clean Cu(111) surface, C atom (bonded to N and 3 C; one of 2 alike) of intact adsorbed SiH2(NHtBu)2, adsorbate coverage of 0.67 per nm² by r2SCAN+rVV10 => interatomic distance between bonded C and N atoms 1.48 Å, d(C–C) 1.53 Å, height above the topmost non-hydrogen atom of the adsorbate-free surface 4.1 Å
amorphous InGaZnO4 with 6.9 OH per nm², C atom (in C12H29N3Ta; bonded to N and 3 C) of the adsorbed product of the step O-H* + Ta(NtBu)(NEt2)3 → O-Ta(NtBu)(NEt2)2* + HNEt2, coverage 0.86 per nm² by r2SCAN+rVV10 (remark: one small patch, and a learned potential made the glass; the surface is metastable, as it has a lower form; the product may have lower forms) => interatomic distance between bonded C and N atoms 1.44 Å, C-C bond length (min) 1.53 Å, longest C–C bond length 1.54 Å, height above the topmost non-hydrogen atom of the adsorbate-free surface 2.8 Å